{"compound": "hexagonal BeO", "space_group": "P6_3/m", "system": "neutral H interstitial, supercell size: 36 atoms", "method": "PBEsol+SOC", "calculated energy separation between the highest filled and lowest empty states [eV]": 2.841}
{"compound": "orthorhombic CaV2O5", "space_group": "Pmmn", "method": "r2SCAN50", "calculated energy separation between the highest filled and lowest empty states [eV]": 7.947, "maximum atom-resolved spin moment [μB]": 0.830}
{"compound": "tungstenite (WS2)", "space_group": "P6_3/mmc", "system": "Pb at the W position, 1 of 8 replaced", "method": "r2SCAN+D3(BJ)", "remark": "doubtful: the moment doesn't fit the electron count, so bands are partly filled on this k-mesh", "calculated energy separation between the highest filled and lowest empty states [eV]": 0.000}
{"compound": "Cs2PbSbH", "space_group": "P21/m", "method": "DFT-LDA", "calculated energy separation between the highest filled and lowest empty states [eV]": 0.150}
{"compound": "hexagonal Ti4AlN3", "space_group": "P6_3/mmc", "system": "Ca at the Ti position (3-fold site), with 12.5% calcium", "method": "SCAN", "remark": "doubtful: the moment doesn't fit the electron count, so bands are partly filled on this k-mesh", "calculated energy separation between the highest filled and lowest empty states [eV]": 0.000}
{"compound": "ZrSnS3Se", "space_group": "Imm2", "system": "neutral Se vacancy, 24-atom cell", "method": "AM05", "calculated energy separation between the highest filled and lowest empty states [eV]": 0.000}
{"compound": "AgAsO3", "space_group": "R-3", "system": "Cu substituting for Ag, 1 in 8", "method": "r2SCAN0", "calculated energy separation between the highest filled and lowest empty states [eV]": 2.221}
{"compound": "Zr3S2Se4", "system": "Bi substituting for Se (site 1 of 2) in a sheet, 1 in 12", "method": "TASK", "calculated energy separation between the highest filled and lowest empty states [eV]": 0.000}